DFT (PBEsol) gives the band of the antisymmetric C-H stretch of CH2 bonded to C and Zn (mixed with the antisymmetric C-H stretch of CH3 bonded to C; one mode per cell) at the reacting site after the step ZnEt2 → ZnEt* + Et* on Ir(111) with no preadsorbed species (A_cell = 1.0 nm²) (remark: the product may have lower forms) a ⟨d⟩ of the stretching bonds of 1.105 Å. r2SCAN+rVV10 predicts that the band of the antisymmetric Mo-N stretch of NH2 bonded to two Mo (2 modes per cell) at the reacting site after the step N2H4 → NH2* + NH2* (N2H4 dissociates at its N-N bond) on bare Mo(110) (1.1 nm² cell) (remark: the product may have lower forms) has a ⟨d⟩ of the stretching bonds of 2.177 Å and a k_∥ (Cartesian, interatomic, along the bond) of 7.1 eV/Å². DFT (PBEsol) predicts that the band of the Si-N stretch of NH2 bonded to Hf and Si (4 modes per cell) at the reacting site before the step N-H* + N-HfCl3* → (N)2HfCl2* + HCl (earlier: HfCl4 binds at N-H and loses Cl as HCl) on β-Si3N4(0001) with surface densities of 6.0 nm⁻² for NH2 and 6.0 nm⁻² for NH (A_cell = 1.5 nm²) has a ⟨d⟩ of the stretching bonds of 1.764 Å. rev-vdW-DF2 predicts that the band of the antisymmetric C-H stretch of CH2 bonded to two C (one mode per cell) at the reacting site before the step O-Ru(EtCp)* + N2H4 → O-Ru(NHNH2)* + EtCpH (earlier: Ru(EtCp)(dmpd) binds at O-H and loses dmpd as Hdmpd; dmpd = 2,4-dimethylpentadienyl) on α-cristobalite SiO2(101) with a single-silanol density of 4.9 nm⁻² (A_cell = 1.6 nm²) has a ⟨d⟩ of the stretching bonds of 1.106 Å. rev-vdW-DF2 gives the band of the Si-O stretch of OH bonded to Si (mixed with the bend of OH bonded to Si; motion of the slab's own bonds; the higher in wavenumber of 2 such; one mode per cell) at the reacting site before the step O-H* + Hf(NMe2)4 → O-Hf(NMe2)3* + HNMe2 on Si0.5Ge0.5(100), with OH on each dimer's Si and H on its Ge, on alternate sides of the row (A_cell = 1.2 nm²) (remark: one random arrangement of the alloy) a ⟨d⟩ of the stretching bonds of 1.677 Å. rev-vdW-DF2 gives the band of the O-H stretch of OH bonded to Ga and In (one mode per cell) at the reacting site before the step O-H* + O-HfCl3* → (O)2HfCl2* + HCl (earlier: HfCl4 binds at O-H and loses Cl as HCl) on amorphous InGaZnO4 with a surface OH density of 6.9 nm⁻² (A_cell = 1.2 nm²) (remark: one small patch, and a learned potential made the glass) a ⟨d⟩ of the stretching bonds of 0.975 Å. DFT (PBEsol) predicts that the band of the Hf-O stretch of O bonded to two Hf (mixed with the antisymmetric Hf-O stretch of O bonded to three Hf; skeletal bend at Hf bonded to Cl and four O; one mode per cell) at the reacting site after the step O-H* + (O)2HfCl2* → (O)3HfCl* + HCl (earlier: HfCl4 binds at O-H and loses Cl as HCl, then the grafted group loses Cl as HCl to another O-H; one surface proton had also moved) on hydroxylated (001) surface of monoclinic HfO2 with 7.6 bridging OH groups per nm² (A_cell = 1.1 nm²) (remark: the product may have lower forms) has a ⟨d⟩ of the stretching bonds of 1.991 Å. r2SCAN+rVV10 predicts that the band of the antisymmetric C-H stretch of CH3 bonded to two Rh (one mode per cell) at the reacting site before the step Me* + H* → CH4 (earlier: CH4 dissociates at a bond to H) on Rh(111) with no preadsorbed species (A_cell = 1.0 nm²) has a ⟨d⟩ of the stretching bonds of 1.095 Å and a k_∥ (Cartesian, interatomic, along the bond) of 29.8 eV/Å². DFT (PBEsol) predicts that the band of the antisymmetric C-H stretch of CH3 bonded to Si (6 modes per cell) at the reacting site before the step O-SiMe3* + Al2Me6 → O-Al2Me5* + SiMe4 (earlier: SiMe3(NMe2) binds at O-H and loses NMe2 as HNMe2) on OH-terminated α-Al2O3(0001) with 15.3 bridging OH nm⁻² (A_cell = 1.4 nm²) has a ⟨d⟩ of the stretching bonds of 1.105 Å. rev-vdW-DF2 gives the band of the Si-Si stretch of SiH2 bonded to Cl and Si (mixed with the motion of the slab's own bonds; one mode per cell) at the reacting site after the step SiH2Cl2(g) → SiH2Cl* + Cl* (at two neighbouring top atoms (bare Si and bare Si)) on otherwise hydrogen-terminated Si(111) surface (A_cell = 1.2 nm²) (remark: the product may have lower forms) a ⟨d⟩ of the stretching bonds of 2.363 Å. rev-vdW-DF2 gives the band of the antisymmetric C-H stretch of CH3 bonded to N (2 modes per cell) at the reacting site after the step SiMe3(NMe2) → SiMe3* + NMe2* on bare InAs(110) (1.6 nm² cell) (remark: the product may have lower forms) a ⟨d⟩ of the stretching bonds of 1.105 Å. rev-vdW-DF2 gives the band of the symmetric B-H stretch of BH2 bonded to Ge (one mode per cell) at the reacting site after the step BH3(g) → BH2* + H* (at two bonded surface atoms (bare Ge and bare Ge)) on otherwise hydrogen-terminated Ge(110) surface (A_cell = 1.4 nm²) (remark: the product may have lower forms) a ⟨d⟩ of the stretching bonds of 1.199 Å. r2SCAN+rVV10 gives the band of the C-H stretch of CH3 bonded to N (the 3rd highest in wavenumber of 3 such; one mode per cell) at the reacting site after the step Ti(NMe2)4 → Ti(NMe2)3* + NMe2* on Ru(0001) + 1/4 ML O (hcp hollows, 2×2) (A_cell = 1.0 nm²) (remark: the product may have lower forms) a ⟨d⟩ of the stretching bonds of 1.126 Å and a k_∥ (Cartesian, interatomic, along the bond) of 20.5 eV/Å². r2SCAN+rVV10 gives the band of the C-H stretch of CH3 bonded to N (the 3rd highest in wavenumber of 3 such; 6 modes per cell) at the reacting site after the step O-H* + Hf(NMe2)4 → O-Hf(NMe2)3* + HNMe2 on MgO(111) hydroxylated to 13.1 bridging OH per nm² (A_cell = 0.9 nm²) (remark: the product may have lower forms) a ⟨d⟩ of the stretching bonds of 1.109 Å and a k_∥ (Cartesian, interatomic, along the bond) of 25.2 eV/Å². rev-vdW-DF2 predicts that the band of the Al-Si stretch of Si bonded to Al and three C (mixed with the motion of the slab's own bonds; one mode per cell) at the reacting site after the step SiMe3(NMe2) → SiMe3* + NMe2* on Al(111) with no preadsorbed species (A_cell = 1.1 nm²) (remark: the product may have lower forms) has a ⟨d⟩ of the stretching bonds of 2.535 Å. DFT (PBEsol) gives the band of the O-H stretch of weakly hydrogen-bonded OH bonded to three La (the higher in wavenumber of 2 such; 2 modes per cell) at the reacting site before the step O-H* + HfCl4 → O-HfCl3* + HCl on hydroxyl-terminated hexagonal La2O3(0001) with a surface OH density of 10.0 nm⁻² (A_cell = 1.2 nm²) (remark: one of several forms of this termination) a ⟨d⟩ of the stretching bonds of 0.979 Å.